Computed values

When an antiparallel-oriented InTe bilayer (GaSe-type), AbbA-BaaB (stacking order: bottom → top, anions: uppercase) is calculated with optB86b-vdW (remark: not checked against measurements; sensitive to the choice of valence shells), the vertical distance between the nearest atomic planes of adjacent layers is 3.290 Å.
We ran r2SCAN with HSE06 band edges on a cobalt-for-barium substitution in rhombohedral BaTiO₃ in R3m (remark: less sure for a partly filled d or f shell; the host's gap is unsure; this method missed its lab check) and found that its E(0/-) - E_VBM is 3.40 eV and its E_CBM - E(0/-) is 0.56 eV.
We ran HSE06-D3(BJ)//r2SCAN+rVV10 on the reaction O-V(NEtMe)3* → O-V(NEtMe)(NMeCHMe)* + HNEtMe (hydrogen transfer between ligands; following O-H* + V(NEtMe)4 → O-V(NEtMe)3* + HNEtMe; the grafted V is bonded to one O of the surface) on hydroxylated α-cristobalite SiO₂(101) with 4.9 single silanols per nm² (1.63 nm² surface cell) (remark: not checked against measurements) and found that its activation energy is 1.73 eV, its reverse barrier from the adsorbed products is 0.97 eV and its overall kinetic barrier for reaction and desorption (largest cumulative climb between any state and a later one) is 1.73 eV.
We ran PBEsol on r2SCAN+rVV10 geometries on a zero-bias MIM junction of FE Hf₀.₅Zr₀.₅O₂(001) (Pca2_1) with Mo(110) on both sides (single-domain ordered alloy film of 8 cation planes at a biaxial strain of -1%, atomically sharp contacts to bcc molybdenum strained to match it, polarization with respect to the cubic fluorite phase) (remark: the same calculation in r2SCAN+rVV10 missed its lab check; includes any change in the interface's bonding) and found that its electron barrier with polarization pointing away from the electrode minus that with it pointing toward the electrode is -0.17 eV.
We ran HSE on a zirconium-for-hafnium substitution adjacent to interstitial hydrogen in monoclinic HfO₂ in P2₁/c (charge 0, spin 1/2, about C1 symmetry, nucleus: Hf with 7 O at 2.05 to 2.25 Å, 3.53 Å from the atom with the most spin) (remark: hardly checked against measurements for such a metal; this charge is never the stable one; the isotropic part lacks core polarization) and found that its ¹⁷⁷Hf HFC principal value Aii (lowest in magnitude) is 10.9 MHz, its intermediate-magnitude principal value of the ¹⁷⁷Hf hyperfine tensor is 11.8 MHz and its principal component of A(¹⁷⁷Hf) with the largest absolute value is 12.1 MHz.
When a surface Ti atom (bonded to 5 O, and to F of the adsorbate; 0.5 Å below the adsorbate-free surface's top heavy atom; one of 2 alike) beside reacted NF3 (split into NO (with O from the slab, with no bond to the surface) and 3 × F (on Ti)) on bare anatase TiO2(101) (coverage 0.86 per nm²) is calculated with PBEsol ΔSCF on r2SCAN+rVV10 geometries (remark: its lab check passed, but had no case like this; other products may be lower; less sure for a transition metal in a compound), the XPS chemical shift of Ti 2p3/2 from the substrate component is 0.27 eV.
When N on O's site near the interface of SiO2 on the polar faces of GaN (1.3 Å into the amorphous SiO2 from interface 1, the Ga face, (0001), of GaN against SiO2, at a site bonded to 1 Ga + 1 Si) is calculated with HSE (remark: one site in one model; a metastable level; includes a wider rearrangement of the stack; not converged with the cell's size; this method missed its lab check), the thermodynamic charge-state transition energy (+3/+2) from the valence band top of GaN is 1.56 eV, the CTL (+3/+2) depth below the GaN CBM is 1.65 eV, the (+3/+2) charge transition level above the a-SiO₂ VBM is 2.60 eV and the conduction band minimum of amorphous SiO₂ minus the (+3/+2) charge transition level is 4.87 eV.
When Ta replacing Al near the interface of an amorphous Al₂O₃ layer on amorphous InGa₃Zn₂O₈ (distance to interface 1 = 0.1 Å, in a-InGa₃Zn₂O₈, O coordination number 5) is calculated with HSE (remark: one site in one model), the total spin moment in charge state +2 is 0.00 μ_B, the nearest-neighbour distance of the Ta atom (Ta–O), q = +2 is 1.901 Å and the IAO charge of the Ta atom, charge state +2 is 1.87 e.
When Si:Se (Fd-3m, [Se] = 3.9×10²⁰ cm⁻³, 0.781% of Si sites) (neutral dopants in a periodic supercell, undoped r2SCAN lattice parameters, without SOC) is calculated with LAK on r2SCAN geometries (remark: not checked against measurements; its carriers are neither clearly free nor bound), the ΔE_VBM (doped minus undoped, host cores aligned) is -0.042 eV, the unfolded weight at the valence band edge Ev is 98 % and the selenium character of the valence band edge is 0.7 %.
We ran B3LYP-D4/C-PCM with 12 explicit outer waters on La(H₃SiO₄)₂(H₂O)₆⁺ (aq) (square antiprismatic, singlet, ligand bound by 2 O, protonated at O ×6; ligand, in any protonation state: silicate) and found that its average La–O(ligand) bond length is 2.517 Å, its average La–OH₂ bond length is 2.696 Å, its total number of HBs donated to the outer solvating waters is 12 and its count of accepted hydrogen bonds from outer-sphere water is 9.
When aqueous [Sn(NH3)(OH)(H2O)2]⁺ (seesaw, singlet) is calculated with B3LYP-D4/C-PCM with 12 explicit outer waters, the total number of HBs donated to the outer solvating waters is 4.
When Ru (hcp) sigma-7 (21-30)[0001] symmetric tilt boundary containing Ar (area per solute atom of 0.61 nm²) is calculated with RPBE (remark: only its sign in r2SCAN was checked against measurements; the host has moments that may be an artifact), the Rice-Wang change in work of separation per solute atom, solute left in its as-cleaved position (negative if embrittling) is -5.02 eV.
When the removal of one surface atom as GaCl3(g) on GaN(0001) with 75% of the surface Ga atoms terminated by NH₂ and 25% by NH₃, after replacement of 8.6 NH₂/nm² with Cl (1.05 nm² surface cell) is calculated with r2SCAN+rVV10 (remark: not checked against measurements; an upper bound; the polar slab has an unscreened field), the energy cost of removal at the easiest site found, with any ligands abstracted from the surface is 4.91 eV.
We ran r2SCAN+rVV10 on the reaction Si-O + HBr → Si-Br + H-O of one molecule with one Si-O bond in fluorosilicate glass (SiOF) with 7% F (modelled as Si36F8O68) (at one 1.62 Å bond picked as typical, with the attacked Si bonded to 4 O, and the leaving O to 2 Si at an angle of 150° to the bond) (remark: the glass is a bond-switching model) and found that its ZPVE contribution to the reactant-complex energy (w.r.t. the infinitely separated molecule and glass) is 0.05 eV and its zero-point contribution to the energy of reaction (referenced to the isolated molecule and pristine glass) is 0.14 eV.
We ran GGA-PBEsol on Sb migration by the interstitial mechanism in cubic Y2O3 in Ia-3 (path: the lowest for long-range travel, charge -1) (remark: not checked against measurements) and found that its migration energy barrier is 1.57 eV.
When the gas-phase dissociation BMe2(dmae) → BMe(dmae) + CH3 (dmae: 2-dimethylaminoethoxo) is calculated with PBE0-D3(BJ)//ωB97X-D3(BJ) (remark: not checked against measurements), the BDE at 0 K is 3.93 eV.
We ran r2SCAN+rVV10 on the band of the O-H stretch of weakly hydrogen-bonded OH bonded to In and Zn (one mode per cell) at the reacting site after the step O-H* + O-SiH2(NHtBu)* → (O)2SiH2* + tBuNH2 (earlier: SiH2(NHtBu)2 binds at O-H and loses NHtBu as tBuNH2) on amorphous InGaZnO₄ surface model (OH coverage = 6.9 nm⁻²) (cell area 1.2 nm²) (remark: one small patch, and a learned potential made the glass; the product may have lower forms) and found that its ⟨d⟩ of the stretching bonds is 0.967 Å, its longitudinal Cartesian force constant between the bonded atoms is 47.9 eV/Å² and its length of the H···O hydrogen bond is 2.27 Å.
When gaseous Ru(C6H6)(cod) (name: (benzene)(1,5-cyclooctadiene)ruthenium) is calculated with G0W0@ωB97X-D3(BJ)//ωB97X-D3(BJ) (remark: not checked against measurements), the ionisation energy of occupied level 1, counted from the highest, degenerate levels grouped is 6.8 eV, the ionisation energy of occupied level 2, counted from the highest, degenerate levels grouped is 6.9 eV, the ionisation energy of occupied level 3, counted from the highest, degenerate levels grouped is 7.4 eV, the ionisation energy of occupied level 4, counted from the highest, degenerate levels grouped is 7.9 eV, the ionisation energy of occupied level 5, counted from the highest, degenerate levels grouped is 8.7 eV and the ionisation energy of occupied level 6, counted from the highest, degenerate levels grouped is 10.5 eV.
When a scandium-for-magnesium substitution adjacent to a scandium-for-magnesium substitution in MgO (lowest formation energy configuration for each q) is calculated with DD-r2SCAN (remark: the pair may not be bound; not checked against measurements), the lowest principal value of the elastic dipole tensor for q = +2, EF = E_VBM (positive = expansive) is 12.0 eV, the intermediate principal double-force moment of the defect (elastic dipole, positive = expansive), charge +2, Fermi level at the top of the valence band is 12.1 eV and the highest principal component of the elastic dipole tensor, P_max (charge state +2, Fermi level at the valence band maximum, positive for expansion of the host) is 12.6 eV.
We ran PBE0-D3(BJ)/SMD//B3LYP-D4 on the oxidation reaction of Si(GeH₃)₃-GeH₃ (cluster representation of SiGe) at its Si–Ge bond with the aqueous H₂O₂/F⁻ system (stepwise oxidation by 1 molar preassociated etchant with 3 added explicit waters) (remark: this method missed its lab check) and found that its Gibbs energy change ΔG for forming the prereaction complex from the separated reactants at 25 °C is 22.1 kJ/mol, its ΔG‡(TS1) relative to separated reactants (Si–O formation + 2 H transfers, 25 °C) is 88.3 kJ/mol, its relative Gibbs energy of the intermediate adduct (25 °C, separated reactants taken as zero) is 80.6 kJ/mol, its TS2 free energy at 25 °C referenced to infinitely separated reactants (Ge-O bond making, Si-Ge and O-O bond breaking, H transfer) is 107.6 kJ/mol and its ΔG of the product complex vs. separated reactants (25 °C) is -364.7 kJ/mol.
When the O atom (of those within 4 Å) whose 1s level changes most at an O vacancy (charge 0) in amorphous In-Ga-Zn oxide (In:Ga:Zn = 2:1:3) is calculated with r2SCAN with a full core hole (remark: such values missed their lab check; a learned potential made the glass; some sites may ionize in a larger cell; some sites include a lasting rearrangement of the glass), the site-to-site variation in the centroid shift of the oxygen K-edge absorption spectrum (1σ, 27 sites) is 0.16 eV, the 3-site average of the K-edge NEXAFS centroid shift for O bonded to 2 In and 1 Ga, with respect to the same atom in the defect-free cell is -0.21 eV, the 4-site average of the K-edge NEXAFS centroid shift for O bonded to 2 In and 2 Zn, with respect to the same atom in the defect-free cell is 0.07 eV and the ΔE_centroid(O K-edge), defect minus pristine at the same atom, mean of 5 sites bonded to 1 In, 1 Ga and 2 Zn is -0.16 eV.
We ran r²SCAN on an O vacancy holding one H in amorphous In-W oxide (In:W = 14:1) (charge -1, with H bonded to In at 1.80 Å, In at 2.02 Å, and 2.49 Å from the nearest O) (remark: a learned potential made the glass; this method's wavenumbers just missed their lab check) and found that its frequency of the highest harmonic H mode is 1537 cm⁻¹ and its Bader charge on H is -0.39 e.
We ran PBEsol + Landauer transport on Cl at the Σ5 (310)[001] symmetric tilt boundary in body-centred cubic W (on W sites, solute coverage 1.26 atoms/nm²) (remark: the same calculation in r2SCAN missed its lab check on pure metals' clean boundaries; may not be converged) and found that its excess specific resistance relative to the clean boundary is 0.21 fΩ m², its RA product is 1.24 fΩ m², its average probability of electron reflection is 54.1 % and its Landauer–Büttiker conductance per unit area is 0.4367 ×10¹⁵ S/m².
We ran HSE06 + transition-state theory with a kT/h prefactor on a vacant oxygen site near the boundary between amorphous SiO₂ and the (-201) face of β-phase Ga₂O₃ (1.5 Å into the amorphous SiO2 from interface 1, total charge +1, reaction: among the atoms of Si-H-Si, a step that breaks Ga-O, O-Si and Si-H and forms Ga-O, Ga-O and O-H) (remark: one path at one site in one model; a more direct path may be much lower; may include a change elsewhere in the stack; not checked against measurements) and found that its log10 of the ZPE-corrected forward rate constant in s⁻¹ at 125 °C is -24.3, its log10 of the ZPE-corrected forward rate constant in s⁻¹ at 400 °C is -8.9, its log10(k_rev/s⁻¹) with zero-point energy correction at 125 °C is -5.6 and its log10(k_rev/s⁻¹) with zero-point energy correction at 400 °C is 2.2.